Simulation summary

Q: What does HSE06 give for a fluorine dopant on an oxygen site (site 2 of 3) in Ru2O5 (space group C2/c, monoclinic) (1 out of 20) (remark: doubtful: it includes the strain energy of another functional's geometry)?
A: The energy of substitution is -1.84 eV.

Q: What does r2SCAN give for a neutral vacant tellurium site (3-fold site) in AgRhTe4 (space group P2/m, monoclinic) (relative to the pure elements, supercell of 24 atoms)?
A: The defect formation enthalpy ΔHf is 1.38 eV.

Q: What does LDA give for 1T-PtS2?
A: The calculated largest energy gap near the Fermi level is 0.573 eV and the calculated highest occupied to lowest unoccupied eigenvalue gap is 0.573 eV.
Measurements on it find a band gap of 0.95 eV (layer-type structure).

Task: estimate the HSE12+SOC result for Al2NiB2 (space group P4/mbm, tetragonal).
Answer: near-Fermi-level density of states (DOS, window half-width ≈ 0.4 eV) 0.179 states/eV per atom